We ran GGA-PBEsol on the (110) surface of Sr2Pd2Zn3 (space group C2/m) (11.4 Å film) and found that its calculated bandgap is 0.00 eV. We ran DFT-LDA on the (11-20) surface of CaCu2As2 (space group P-3m1) (4.0 Å film) and found that its work function Φ is 4.31 eV. We ran DFT-LDA on carbon-site oxygen (O$_\text{C}$) (next to 3 Hf and 3 Zr) in Hf$_2$Zr$_2$C$_3$ (space group P-1) (on 1 of 12 sublattice sites) and found that its density of electronic states g(E) within roughly 0.4 eV on either side of the Fermi level is 0.357 states/eV per atom. We ran GGA-PBEsol on manganese-site chromium (Cr$_\text{Mn}$) in stannite-type CuMn$_2$InSe$_4$ (on 1 of 8 sublattice sites) and found that its net spin magnetization integrated over the cell is 1 Bohr magnetons and its max. atomic spin moment m$_s$ is 4.013 Bohr magnetons.